Simulation summary

DFT-r2SCAN run on monoclinic HfO2, Si at the O position (Si(O)), 4e site, 3 Hf + 1 O neighbors, mean distance 2.19 Å finished: nearest-neighbour distance dNN of Si (neighbour: Hf), charge -4 = 2.40 angstrom, Si dopant offset from the lattice site at q = -4 = 1.29 angstrom